Calculated properties

Q: What does PBEsol on HSE06 geometries give for O on N's site next to Zn on Al's site in wurtzite AlN in P63mc (charge +1, spin 1/2, about Cs symmetry, nucleus: N with 3 Al at 1.86 to 1.90 Å and 1 Zn at 1.92 Å, 3.26 Å from the atom with the most spin, mean of 2 alike)?
A: The ¹⁴N Fermi contact hyperfine constant is 1.88 MHz, the ¹⁴N anisotropic hyperfine constant b (A∥ = a + 2b) is 4.51 MHz, the ¹⁴N quadrupole coupling constant e²qQ/h is 1.27 MHz and the Voronoi spin population of the atom is 0.090 electrons.

Task: estimate the r²SCAN result for an In atom (bonded to 5 O; 3.85 Å from the defect) at interstitial H (charge +1; as a hydroxyl; nearest metals In at 2.6 Å, In at 2.6 Å, In at 2.6 Å, In at 2.7 Å and Zn at 2.8 Å) in amorphous indium-zinc oxide (2:1 In:Zn) (remark: such values missed their lab check, which had only other elements; a learned potential made the glass; includes a lasting rearrangement of the glass).
Answer: ¹¹⁵In nuclear quadrupole coupling constant (C_Q) 189 MHz and η (EFG) 0.81

Task: estimate the PBE0-D3(BJ)/SMD//B3LYP-D4 result for the cleavage of the Si–N bond of the silicon nitride cluster model SiF3-NHSiH3 by HF in aqueous solution (associative path, 1 extra explicit water, 1 M etchant) (remark: this method missed its lab check).
Answer: Gibbs energy change ΔG for forming the prereaction complex from the separated reactants at 25 °C 23.2 kJ/mol, free energy of TS1 (Si–F formation with H transfer) relative to the isolated reactants at 25 °C 34.5 kJ/mol, Gibbs energy change from the separated reactants to the first intermediate (adduct) at 25 °C 31.1 kJ/mol, relative Gibbs energy of TS2 (hydrogen transfer, 25 °C, separated reactants as zero) 52.3 kJ/mol, Gibbs free energy change from the separated reactants to the second intermediate, an adduct, at 25 °C -25.5 kJ/mol and G_rel of the 3rd TS (Si-O bond-forming step, T = 25 °C, zero at separated reactants) -12.6 kJ/mol

Q: What does r2SCAN ΔSCF on r2SCAN+rVV10 geometries give for a Cl atom (in AlCl2; bonded to Al, and to Pt of the surface) of the adsorbed product of the step AlCl3 → AlCl2* + Cl* on bare Pt(111) (coverage 0.94 per nm²) (remark: not checked against measurements; the program warned about the relaxation's electronic state; the product may have lower forms)?
A: The ΔBE(Cl 2p3/2) vs. Cl bonded to Al in AlCl3(g) (adsorbate-free surface work function Φ added) is -2.56 eV, the Cl 2p3/2 BE shift, initial-state part (adsorbate-free surface WF added, reference: Cl bonded to Al in gas-phase AlCl3) is 0.57 eV and the Cl 2p3/2 BE shift due to final-state effects, referenced to Cl bound to Al in AlCl3 vapor (WF of the adsorbate-free surface added to the BE) is -3.13 eV.

Q: What does rev-vdW-DF2 give for an ordered monolayer of the sulfonic acid C6H6O3S (R-SO3H → RSO3* + H*, R = phenyl, H* on a surface anion) on bare β-Ga2O3(010) (4.37 molecules per nm², 3 per cell) (remark: not checked against measurements; the uncoated surface has a lower, rebuilt form)?
A: The grafting energy per molecule from the vapour onto the ungrafted surface (favourable when negative) is -2.74 eV and the ΔE_rxn per unit area (vs uncoated surface + gas, negative if exothermic) is -12.0 eV/nm².

Q: What does LC-ωPBE give for Si DB with Si_2O backbonding near the HfSiO4/Si(001) interface (0.7 Å into the Si from interface 1, the upper (001) face of Si against HfSiO4, total charge 0, reaction: among the atoms of Si• + HCl, a step that breaks O-Hf and O-H and forms Si-H and Si-Cl) (remark: one path at one site in one model; the start was held apart, and is no minimum; not checked against measurements)?
A: The EIS relative to neutral DB + HCl(g) is 0.88 eV.

Task: estimate the rev-vdW-DF2 result for cyclo[C(CH3)(NCH3)N(CH3)SiH2] adsorbed on Ni/Si-terminated NiSi(010) (axes b < a < c) (remark: this method missed its lab check; a bond is so stretched that an adsorbate may be little more than its pieces; some starts fell apart, so it may be short-lived).
Answer: formation energy w.r.t. CH4(g) + NH3(g) + SiH4(g) + H2(g) 2.65 eV

Q: What does r²SCAN give for a substitutional Sn impurity at the Ga site neighboring a Ga monovacancy in ZB gallium arsenide (net spin moment: 1 μB for charge -1, 0 μB for charge -2) (remark: depends on the cell's size; this method missed its lab check)?
A: The E(2-/-) - E_VBM is 0.37 eV and the E_CBM - E(2-/-) is 0.59 eV.

Task: estimate the r2SCAN-D4//ωB97X-D3(BJ) result for the gas-phase dissociation Zn(dmp)2 → Zn(dmp) + dmp (dmp: 3-dimethylaminopropyl) (remark: not checked against measurements).
Answer: BDE(0 K) 3.08 eV

Task: estimate the HSE06 on r2SCAN geometries result for N_C at the Si core of the 30° Shockley partial dislocation in SiC (silicon carbide) in F-43m (Burgers vector 1/6⟨112⟩, line along ⟨110⟩, glide plane (111), core structure: glide set, with its core atoms paired along the line, one defect per 12.3 Å of line) (remark: the same calculation in r2SCAN missed its lab check in Si).
Answer: dislocation binding energy of the defect with charge +1, positive if attractive 0.28 eV

Q: What does RPBE give for substitutional S neighboring substitutional S in diamond-cubic germanium in Fd-3m (in the +2 charge state with D3d point symmetry, at the experimental lattice)?
A: The average S–Ge bond length (3 bonds) for the second of the defect's two S atoms (64-site supercell, single k-point) is 2.387 Å and the average distance between one of the two defect S atoms and 3 neighboring Ge atoms (64-site supercell, single k-point) is 2.387 Å.

Task: estimate the r²SCAN result for a substitutional Au impurity at the Y site in rhombohedral yttrium oxyfluoride in R-3m (remark: this charge state isn't settled).
Answer: d_min(Au–O), q = +4 1.95 Å, Au dopant offset from the lattice site at q = +4 0.12 Å, d_min(Au–O), q = +3 1.95 Å, Au dopant offset from the lattice site at q = +3 0.13 Å, d_min(Au–O), q = +1 1.94 Å and Au dopant offset from the lattice site at q = +1 1.00 Å